r²SCAN gives tetragonal LaNaOSe [P4/nmm] (remark: doubtful) a hole conductivity effective mass (directional harmonic mean) of 0.715 m₀. r²SCAN gives rhombohedral MgSrNF [R3m] (remark: doubtful) a hole conductivity effective mass (directional harmonic mean) of 1.150 m₀. optPBE-vdW gives monoclinic La2Al2TeSe3 [Pm] a hole conductivity effective mass (directional harmonic mean) of 0.338 m₀. r²SCAN gives rhombohedral Sr2BiTaO6 [R-3] a hole conductivity effective mass (directional harmonic mean) of 0.475 m₀ and a max. Γ phonon freq. (computed cell) of 768.8 cm⁻¹. N12 gives InBi2AsTa4O16 [P1] (remark: doubtful) a hole conductivity effective mass (directional harmonic mean) of 3.801 m₀. LDA gives rhombohedral MgHg2ZnTe4 [R3m] a hole conductivity effective mass (directional harmonic mean) of 0.087 m₀. LDA gives monoclinic PbCd4TeSe4 [Cm] a hole conductivity effective mass (directional harmonic mean) of 0.996 m₀ and an alloy formation enthalpy from the Imm2 parent compounds PbCd4Te5 and PbCd4Se5 of -2.854 meV/atom. r²SCAN predicts that Na2BaSnBr6 [R3] (remark: doubtful) has a hole conductivity effective mass (directional harmonic mean) of 2.913 m₀. TASK gives Mo4Se5STe2 [P1] a hole conductivity effective mass (directional harmonic mean) of 0.973 m₀. GFN1-xTB (tight binding) predicts that Ge3Si6C [Cm] (remark: doubtful: the gap is so narrow that the bands may be inverted) has a hole conductivity effective mass (directional harmonic mean) of 0.243 m₀. r²SCAN+SOC gives tetragonal AuLiCuPSe4 [I-4] (remark: doubtful) a hole conductivity effective mass (directional harmonic mean) of 0.377 m₀. r²SCAN gives trigonal Mg2Zn4S5Se [P3m1] a hole conductivity effective mass (directional harmonic mean) of 0.478 m₀. r²SCAN gives tetragonal Cs2TeF4Br2 [I4/mmm] (remark: doubtful) a hole conductivity effective mass (directional harmonic mean) of 1.144 m₀. PBEsol gives HgAl2Se2 [R-3m] (remark: doubtful: it relaxed to a cell whose proportions differ from the given one's by over 8%) a hole conductivity effective mass (directional harmonic mean) of 0.469 m₀, a modulus of rigidity (Hill average) of 9.38 GPa, a Young's modulus (Voigt–Reuss–Hill average) of 24.29 GPa, an elastic modulus C11 of 66.08 GPa and an elastic modulus C12 of 18.36 GPa. vdW-DF3-opt2 predicts that rhombohedral Cd2YSbO6 [R3] has a hole conductivity effective mass (directional harmonic mean) of 2.907 m₀. optB88-vdW predicts that trigonal LiZnBiF6 [P3] has a hole conductivity effective mass (directional harmonic mean) of 2.290 m₀. r²SCAN+rVV10 gives Ca2AuN [R3m] a hole conductivity effective mass (directional harmonic mean) of 3.099 m₀. PBEsol predicts that AlIn3S4Se2 [Cm] has a hole conductivity effective mass (directional harmonic mean) of 0.748 m₀, a modulus of rigidity (Hill average) of 12.00 GPa, a Young's modulus (Voigt–Reuss–Hill average) of 30.02 GPa, a max. Γ phonon freq. (computed cell) of 449.9 cm⁻¹, an alloy formation enthalpy from the I41md parent compounds In2S2Se and Al2S2Se of -3.290 meV/atom and a Poisson's ratio from the Hill-averaged bulk and shear moduli of 0.251. r²SCAN gives monoclinic Sn2Ge3Se2Te2S [Cm] (remark: doubtful: the gap is so narrow that the bands may be inverted) a hole conductivity effective mass (directional harmonic mean) of 0.210 m₀. MGGAC gives monoclinic Sc2SnGeO7 [Cm] a hole conductivity effective mass (directional harmonic mean) of 2.202 m₀. r²SCAN predicts that rhombohedral CdZn4Se2Te3 [R3m] has a hole conductivity effective mass (directional harmonic mean) of 0.244 m₀. r²SCAN+rVV10 predicts that monoclinic Sc4Si3GeO14 [Pm] (remark: doubtful) has a hole conductivity effective mass (directional harmonic mean) of 2.522 m₀. LDA predicts that tetragonal AuAlTe2 [I-42d] (remark: doubtful: the gap is so narrow that the bands may be inverted) has a hole conductivity effective mass (directional harmonic mean) of 0.081 m₀. r²SCAN predicts that rhombohedral AgRhSe2 [R3m] (remark: doubtful) has a hole conductivity effective mass (directional harmonic mean) of 0.580 m₀.